DFT results

[r2SCAN+rVV10] alpha-GeSe (Pnma): mean Bader basin volume (Ge) = 19.9 Å³, mean Bader basin volume (Se) = 27.4 Å³
[r2SCAN+rVV10] CaLaRh (P3m1): mean Bader basin volume (Ca) = 20.6 Å³, mean Bader basin volume (La) = 37.5 Å³, mean Bader basin volume (Rh) = 37.2 Å³